aqueous cleavage of the In-O bond of In(OH)2(H2O)-OZn(OH)(H2O)2 (a cluster model of an oxide of In, Ga, Zn or Sn, such as IGZO or ITO) by OH⁻, 3 additional explicit water molecules, 1 M etchant, hydrolysis
functional: ωB97M-V/C-PCM//B3LYP-D4
remark: this method missed its lab check; includes the metal's uptake of water; the metal may hold too few waters; forms with a further bridge, which can be much lower, were left out
Gibbs free energy of association of the separated reactants into the reactant complex at 25 °C: -64.1 kJ/mol
Gibbs free energy of activation for In–O bond cleavage at 25 °C relative to the separated reactants: -19.9 kJ/mol
G(product complex) − G(separated reactants) at 25 °C: -36.3 kJ/mol